crystal; space group; system; measured; theory; formation energy [eV/atom]
LaNi3B2; P6/mmm; ISPIN = 1; -; r²SCAN; -0.3
NaMnCrCl6; P-31c; -; -; PBE; -1.2
PtI3; C2/c; -; Pt2I6 (phase not stated): formation enthalpy -168 kJ/mol, or -0.218 eV/atom; r²SCAN+rVV10; -0.2
Ni3Fe3Se5S3; R3m; -; -; r²SCAN; -0.4
Ca3Lu4Pt3; P63mc; -; -; PBE; -0.8
Y2SnSe5; Amm2; -; -; r²SCAN+rVV10; -1.4
La2Rh3Zn14; R-3m; -; -; r²SCAN; -0.4
KTlI2; R-3m; -; -; HSE06; -1.2
La2MnCrO6; P2_1/c; -; -; r²SCAN+U; -3.1
RbVCl3; P63/mmc; -; -; HSE06; -2.0
LaCo2As2; I4/mmm; -; -; PBE; -0.7
Rh3CuGa2; P-3m1; -; -; r²SCAN; -0.6
LaIrH6; R-3m; -; -; r²SCAN; -0.6
MnCl3; R-3c; -; -; r²SCAN+U; -1.2
PrMn2Si2; I4/mmm; -; -; PBE; -0.5
ordered K1.5Li1.5P; R-3m; -; -; LAK; -0.6
Na4SI2; I4/mmm; -; -; HSEsol; -1.3
ordered CsCaBr0.5Cl2.5; I4/mmm; -; -; r²SCAN+rVV10; -2.6
ordered GeTe0.5Se0.5; Pmc2_1; -; -; r²SCAN+D4; -0.1
LiNdS2; R-3m; -; -; r²SCAN; -2.0
(NH4)2RuCl6; I4/mmm; -; -; r²SCAN+rVV10; -0.8
PbI2; P3m1; -; PbI2 (trigonal, P-3m1): formation enthalpy -175.5 kJ/mol (298 K); PBE; -0.7
NaFeO2; P63/mmc; -; Na2Fe2O4 (phase not stated): formation enthalpy -1330.5 kJ/mol, or -1.7237 eV/atom (298 K); r²SCAN+U; -1.8
LaNi4Be; P6/mmm; -; -; r²SCAN; -0.3